Simulation summary

With PBEsol ΔSCF on r²SCAN+rVV10 geometries, we obtain for a surface Cu atom (bonded to 9 Cu, and to P of the adsorbate; 0.1 Å above the adsorbate-free surface's top heavy atom) beside intact adsorbed PMe3 on bare Cu(111) (coverage 1.14 per nm²) (remark: its lab check passed, but had no case like this) a core-level Cu 2p3/2 binding energy (from the Fermi level, calibrated to one measured line) of 933.10 eV and a core-level Cu 2p3/2 binding-energy shift (relative to the substrate's own line) of 0.29 eV.